DFT results

As2Ge2Mg2PSb (C2, no. 5); r²SCAN0 (remark: doubtful: it includes the strain energy of another functional's geometry); energy of mixing from Mg2Ge2PAs3 and Mg2Ge2PSb3 in the C2 structure: 8.517 meV/atom